Calculated properties

Calculations on CuHg$_2$AlTe$_4$ (I$\bar{4}$) with r2SCAN+D3(BJ)-ATM yield a mean electron effective mass of 0.05 m_e.
With LDA, we obtain for Nb3Mn2Fe (P4/mmm) a net magnetic moment of 0.1 μB/atom.
With LDA, we obtain for ordered AlSb$_{0.75}$As$_{0.25}$ (R$\bar{3}$m) (pressurized to 6 GPa) a lowest optical phonon at the zone centre (negative if imaginary) of 69.99 cm⁻¹.
Calculations on CaBiSbF$_8$ (Cm) with r2SCAN+D3(BJ) yield a density of 5.280 g/cm³, a mean distance to the nearest neighbour of 2.159 Å, a lattice constant a of 10.92 Å, a lattice constant b of 7.314 Å, a lattice constant c of 4.371 Å and a β of the conventional cell of 109.6 °.
Calculations on Ga$_5$AgS$_8$ (F$\bar{4}$3m) (lattice fixed to that of Sc$_5$AgS$_8$) with r²SCAN yield a mean distance to the nearest neighbour of 2.466 Å and a mean distance from the Ga site to its first shell of neighbours of 2.563 Å.
Calculations on V$_2$CrFe (Fm$\bar{3}$m) with revTPSS yield a density of states within about 0.2 eV of the Fermi level of 0.426 states/eV per atom and a mean Fermi velocity of 3.038 10⁵ m/s.
With r2SCAN+rVV10, we obtain for ordered K$_{0.25}$Rb$_{0.75}$ClF (Amm2) a formation energy of -2.1 eV/atom.
Calculations on V$_2$B$_3$ (Cmcm) (biaxial ε$_∥$ = +2%, (001) plane) with MACE-MPA-0 (machine-learned potential) yield an energy relative to the unstrained cell of 14.56 meV/atom and a mean in-plane stress, positive in tension of 13.35 GPa.
With BLYP+D3(BJ), we obtain for Al$_2$O$_3$ (R3m) (biaxial ε$_∥$ = +3%, (0001) plane) an energy relative to the unstrained cell of 25.41 meV/atom and a mean in-plane stress, positive in tension of 13.71 GPa.
With HSE06, we obtain for KBeAs (P$\bar{6}$m2) (lattice fixed to that of KBeP) a lowest optical phonon at the zone centre (negative if imaginary) of 115.9 cm⁻¹.
Calculations on NiCu$_2$ (P$\bar{3}$m1) (+2.25% [11$\bar{2}$0] uniaxial strain) with PBEsol yield a volume of 11 Å³/atom.
Calculations on Ni4ZnCuAl2 (Cmmm) with HSE06 yield a theoretical band gap of 0.0 eV.